Computed values

compound  case  theory  d(Cl–H) at the TS (bond formed) [Å]  TS bond length of the Ge–H bond that is cleaved [Å]  TS bond length of the Ge–Cl bond that is cleaved [Å]  lower bound on the imaginary frequency of the transition state [cm-1]
otherwise clean Si(001)-2×1, with its top layer of Ge  reaction Cl* + H* → HCl(g) (recombinative desorption) at neighbouring atoms of two dimers in one row (Ge-Cl and Ge-H), 2.36 nm² cell  r²SCAN+rVV10  1.42  2.08  2.60  54